First-principles data

formula	symmetry	functional	result	experiment
LaEu2TaO6	No. 12	r2SCAN shifted to the HSE06 gap	refractive index at 589 nm (at 13° from c) 2.42; refractive index at 589 nm (along b) 2.46; refractive index at 589 nm (at 20° from a) 2.50	-
LaYO2I2	No. 99	r2SCAN+rVV10 shifted to the HSE06 gap	refractive index at 589 nm (across c) 2.20; refractive index at 589 nm (along c) 2.09	-
C20H14F4O4	No. 2	r2SCAN+rVV10 shifted to the HSE06 gap	refractive index at 589 nm (at 26° from a) 1.51; refractive index at 589 nm (at 24° from c) 1.83; refractive index at 589 nm (at 52° from b) 2.14	-
Ca5SiO4(PO4)2	No. 19	r2SCAN shifted to the HSE06 gap	refractive index at 589 nm (along a) 1.66; refractive index at 589 nm (along b) 1.66; refractive index at 589 nm (along c) 1.67	Ca5SiO4(PO4)2 (Pnma): refractive index = 1.636 (at 589 nm, middle principal value)
Ba6P3Cl2	C2/m	r2SCAN+rVV10 shifted to the HSE06 gap	refractive index at 589 nm (along b) 2.69; refractive index at 589 nm (at 9° from a) 2.88; refractive index at 589 nm (nearly perpendicular to the ab plane) 2.87	-
BaB2S4	No. 66	r2SCAN shifted to the HSE06 gap	refractive index at 589 nm (along a) 2.27; refractive index at 589 nm (along b) 2.15; refractive index at 589 nm (along c) 2.15	-
LiCuF3	No. 9	r2SCAN shifted to the HSE06 gap	refractive index at 589 nm (at 6° from a) 1.53; refractive index at 589 nm (nearly perpendicular to the ab plane) 1.58; refractive index at 589 nm (along b) 1.58	-
FeAl2TeO8	No. 65	r2SCAN+U shifted to the HSE06 gap	refractive index at 589 nm (along a) 2.40; refractive index at 589 nm (along b) 2.06; refractive index at 589 nm (along c) 2.26	-
MgMn2(PO4)2F2	No. 1	r2SCAN+U shifted to the HSE06 gap	refractive index at 589 nm (at 48° from b) 1.70; refractive index at 589 nm (nearly perpendicular to the bc plane) 1.82; refractive index at 589 nm (at 35° from c) 1.88	-
Eu3P3N7	No. 13	r2SCAN shifted to the HSE06 gap	refractive index at 589 nm (along b) 2.45; refractive index at 589 nm (nearly perpendicular to the ab plane) 2.51; refractive index at 589 nm (at 7° from a) 2.62	-
BiScWO6	No. 163	r2SCAN shifted to the HSE06 gap	refractive index at 589 nm (across c) 2.48; refractive index at 589 nm (along c) 2.47	-
Ga3VO7	No. 160	r2SCAN shifted to the HSE06 gap	refractive index at 589 nm (across c) 2.01; refractive index at 589 nm (along c) 1.94	-
BaCeCuTeS2	Cmcm	r2SCAN+rVV10 shifted to the HSE06 gap	refractive index at 589 nm (along a) 2.58; refractive index at 589 nm (along b) 2.45; refractive index at 589 nm (along c) 2.57	-
HgRuCl6	No. 12	r2SCAN+rVV10 shifted to the HSE06 gap	refractive index at 589 nm (at 5° from b) 2.27; refractive index at 589 nm (at 50° from c) 2.47; refractive index at 589 nm (at 31° from a) 2.67	-
CsRbSnCl4	No. 107	r2SCAN+rVV10 shifted to the HSE06 gap	refractive index at 589 nm (across c) 2.72; refractive index at 589 nm (along c) 1.85	-
C6H4BrHgNO2	No. 15	r2SCAN+rVV10 shifted to the HSE06 gap	refractive index at 589 nm (along b) 1.82; refractive index at 589 nm (at 26° from c) 1.97; refractive index at 589 nm (at 13° from a) 2.00	-
CNS2F5	No. 2	r2SCAN+rVV10 shifted to the HSE06 gap	refractive index at 589 nm (at 32° from a) 1.48; refractive index at 589 nm (at 28° from c) 1.51; refractive index at 589 nm (at 36° from b) 2.09	-
Na3PuSb2Se6	C2/m	r2SCAN+rVV10 shifted to the HSE06 gap	refractive index at 589 nm (perpendicular to the ab plane) 2.87; refractive index at 589 nm (at 20° from a) 3.25; refractive index at 589 nm (at 20° from b) 3.26	-
HgCl2·H2O	No. 36	r2SCAN+rVV10 shifted to the HSE06 gap	refractive index at 589 nm (along a) 1.93; refractive index at 589 nm (along b) 1.75; refractive index at 589 nm (along c) 1.93	-
BaAg2S2	No. 62	r2SCAN shifted to the HSE06 gap	refractive index at 589 nm (along a) 2.93; refractive index at 589 nm (along b) 2.65; refractive index at 589 nm (along c) 3.05	-
TlNpGeO5	No. 15	r2SCAN shifted to the HSE06 gap	refractive index at 589 nm (at 24° from a) 2.14; refractive index at 589 nm (at 23° from b) 2.15; refractive index at 589 nm (at 15° from c) 2.19	-
DyErO2Te	No. 11	r2SCAN shifted to the HSE06 gap	refractive index at 589 nm (perpendicular to the bc plane) 2.41; refractive index at 589 nm (along b) 2.48; refractive index at 589 nm (along c) 2.60	-
CaPtF6	No. 148	r2SCAN shifted to the HSE06 gap	refractive index at 589 nm (across c) 1.59; refractive index at 589 nm (along c) 1.61	-
Tl3AgMn2Cl8	No. 164	r2SCAN+U+rVV10 shifted to the HSE06 gap	refractive index at 589 nm (across c) 1.90; refractive index at 589 nm (along c) 2.02	-
Mg3SeO6	No. 148	r2SCAN shifted to the HSE06 gap	refractive index at 589 nm (across c) 1.79; refractive index at 589 nm (along c) 1.78	-
K3USn2Se6	C2/m	r2SCAN+rVV10 shifted to the HSE06 gap	refractive index at 589 nm (perpendicular to the ab plane) 2.62; refractive index at 589 nm (at 27° from b) 3.12; refractive index at 589 nm (at 27° from a) 3.19	-
Ca3Co2O6	No. 15	r2SCAN+U shifted to the HSE06 gap	refractive index at 589 nm (along b) 2.14; refractive index at 589 nm (at 34° from c) 2.15; refractive index at 589 nm (at 38° from a) 2.46	-
KVMo2O8	C2/c	r2SCAN+U shifted to the HSE06 gap	refractive index at 589 nm (nearly perpendicular to the bc plane) 1.96; refractive index at 589 nm (along b) 2.04; refractive index at 589 nm (at 7° from c) 2.07	-
Sr2(O2)F2	C2/m	r2SCAN shifted to the HSE06 gap	refractive index at 589 nm (at 35° from c) 1.54; refractive index at 589 nm (at 39° from a) 1.57; refractive index at 589 nm (along b) 1.64	-
RbKRuF6	No. 149	r2SCAN shifted to the HSE06 gap	refractive index at 589 nm (across c) 1.48; refractive index at 589 nm (along c) 1.46	-
SrCaGaGeN	No. 11	r2SCAN shifted to the HSE06 gap	refractive index at 589 nm (at 20° from c) 2.76; refractive index at 589 nm (along b) 3.63; refractive index at 589 nm (at 38° from a) 3.61	-
Cu2MgSiTe3S	No. 8	r2SCAN+rVV10 shifted to the HSE06 gap	refractive index at 589 nm (along a) 3.15; refractive index at 589 nm (along b) 3.28; refractive index at 589 nm (perpendicular to the ab plane) 3.44	-